Calculated properties

AlBNP (P3m1, #156), (11-20) surface plane, d_slab = 4.8 Å
functional: DFT (PBE)
electron affinity: 3.97 eV

YLuO3 (Cm, #8)
functional: DFT (PBEsol)
shear modulus (Hill average): 62.32 GPa
Young's modulus (Hill average): 162.5 GPa
highest zone-centre vibration of the computed cell: 623.1 cm⁻¹
Poisson's ratio (Hill average): 0.304
longitudinal speed of sound in a polycrystal: 5.296 km/s
transverse speed of sound in a polycrystal: 2.811 km/s

LiNbO3-type ZnGeO3 (R3c, #161)
functional: HSE06@PBE
calculated smallest direct gap: 3.079 eV

SnHfO4 (Cmmm), (100) surface, 13.5 Å film
functional: LAK
electron affinity: 5.69 eV

AgCa, film with its surfaces parallel to the (001) planes, thickness ~14 Å, Ga replacing the outermost Ag atoms
functional: DFT (PBEsol)
work function: 3.23 eV

rock-salt LaP (Fm-3m), (001) surface, 9.1 Å film
functional: DFT (PBE)
remark: doubtful
density of states within about 0.2 eV of the Fermi level: 0.051 states/eV per atom

Al3Ag (Cmmm, #65)
functional: revPBE+D3(BJ)
density of states within about 0.4 eV of the Fermi level: 0.359 states/eV per atom

BiMg2SbN4 (I-4m2, #119)
functional: MACE-MPA-0 (machine-learned potential)
volume: 13.0 Å³/atom